First-principles data

1. SrAu₅ (P6/mmm), (101̄0) single crystal, in-plane transport perpendicular to [0001], fully diffuse surface scattering (p = 0): r²SCAN + a Boltzmann size-effect model (remark: not checked against measurements; its bulk resistivity comes from a calculation that missed its lab check) 295 K resistivity of a square nanowire, 5 nm × 5 nm cross-section 54.1 μΩ·cm, 295 K resistivity of a square nanowire, 10 nm × 10 nm cross-section 38.8 μΩ·cm, 295 K resistivity of a square nanowire, 20 nm × 20 nm cross-section 30.7 μΩ·cm
2. Cu2O(100) with 5.6 bridging OH per nm² (a model of copper's native oxide), reaction O-H* + MoCl5 → O-MoCl4* + HCl at a full inhibitor layer of aniline (bound by aniline + OH* → C6H6N* + H2O; 4.2 per nm²), less one molecule per cell,, 1.43 nm² cell: HSE06-D3(BJ)//r²SCAN+rVV10 (remark: not checked against measurements; an unconfirmed saddle; its electronic state is in doubt) ΔE‡ relative to the separated reactants -0.67 eV, transition-state energy difference between the inhibited and uninhibited surfaces (inhibited − uninhibited, each at its best site) 1.33 eV